Calculated properties

La2NiCuGe2 (No. 187), -1% (0001) biaxial strain | DFT-r2SCAN | density of states within about 0.2 eV of the Fermi level 0.478 states/eV per atom
Ti4TaSi5 (P4/mmm) | PET-OMat-S (machine-learned potential) | formation energy -0.43 eV per atom
ZrNb2Pt (No. 40), at p = 1.5 GPa | DFT-r2SCAN | lattice constant a 5.231 Å | lattice constant b 7.432 Å | lattice constant c 7.404 Å | density 10.89 g/cm³ | mean distance to the nearest neighbour 2.684 Å | shortest distance from Zr to its first shell of neighbours 2.602 Å
Ag2ZnSiSSe3 (Cc) | DFT-PBEsol | formation energy -0.36 eV per atom
MnPd2Ga (No. 225) | rSCAN | calculated band gap 0.00 eV
HfTiGe2O8 (C2/m), on the lattice of HfSnGe2O8 | DFT-r2SCAN | shear modulus (Hill average) 120.8 GPa | Young's modulus (Hill average) 302.1 GPa | Poisson's ratio (Hill average) 0.250 | longitudinal speed of sound in a polycrystal 7.530 km/s | transverse speed of sound in a polycrystal 4.348 km/s
C7H4Br2S (P21/m) | r2SCAN+rVV10 (remark: doubtful) | mean electron effective mass 1.75 electron masses
magnesium germanium diphosphide (No. 122), at p = 1.5 GPa | DFT-HSE06 | calculated band gap 2.07 eV [lab value: MgGeP2 (sphalerite, F-43m) at ambient pressure: band gap = 2.0 eV]
C6H18B3Cl6N3Pb3 (R3c) | LAK (remark: doubtful: it includes the strain energy of another functional's geometry) | formation energy -0.48 eV per atom
ZrCr2B4 (No. 71), in the TaCr2B4 lattice | DFT-r2SCAN | mean distance to the nearest neighbour 1.955 Å | mean distance from the Zr site to its 12 nearest neighbours 2.407 Å
C6F8O4 (P-1), at 3 GPa | HSE06+BSE | binding energy of the lowest direct exciton 3.567 eV | energy of the lowest bright exciton 3.203 eV
V4C2GaSn (No. 187) | DFT-HSE06 | calculated band gap 0.00 eV
CaCrO3 (Pm-3m) | r2SCAN+rVV10 (remark: not the ground state) | net magnetic moment 0.40 μB per atom
In4MnPd5 (No. 123), in the Mg4MnPd5 lattice | SevenNet-l3i5 (machine-learned potential) | shear modulus (Hill average) 24.86 GPa | Young's modulus (Hill average) 71.12 GPa | elastic constant C11 174.1 GPa | elastic constant C12 160.8 GPa | elastic constant C13 171.3 GPa | elastic constant C33 206.0 GPa
Pt2Co5Ni3 (No. 156), at p = 10 GPa | BEEF-vdW | net magnetic moment 1.13 μB per atom
SrPtSi3 (No. 107) | PET-OMat-S (machine-learned potential) | volume 18.8 Å³ per atom
Ru3CoNiGa5 (No. 99), at p = 8 GPa | HSEsol | density of states within about 0.2 eV of the Fermi level 0.292 states/eV per atom
NbPd3Pt5 (No. 44) | DFT-r2SCAN | density 16.74 g/cm³ | mean distance to the nearest neighbour 2.743 Å | lattice constant a 3.931 Å | lattice constant b 8.381 Å | lattice constant c 8.357 Å | mean distance from the Pt site to its 12 nearest neighbours 2.792 Å
Co2Pd5Cu (No. 139) | MACE-MPA-0 (machine-learned potential) | volume 14.2 Å³ per atom
Mg2ZnBN3 (I4/mmm) | DFT-r2SCAN | calculated band gap 0.19 eV
tin(II) oxide (No. 31), strained +4.5% in shear between [100] and [001] | r2SCAN+rVV10 | mean electron effective mass 0.35 electron masses
Fe2Co3Ge (No. 164) | DFT (LDA) | volume 10.7 Å³ per atom
S8O (Pca21), at 6 GPa | r2SCAN+D3(BJ) | mean electron effective mass 1.14 electron masses
Au5Cu3 (P4/mmm) | DFT-r2SCAN (remark: doubtful) | lattice constant a 2.834 Å